| compound | symmetry | theory | lattice parameter a [angstrom] | lattice parameter b [angstrom] | cell length c [angstrom] |
|---|---|---|---|---|---|
| CaSe$_{2}$O$_{5}$ (calcium diselenite) | No. 15 | HSE06 | 8.221 | 11.61 | 6.310 |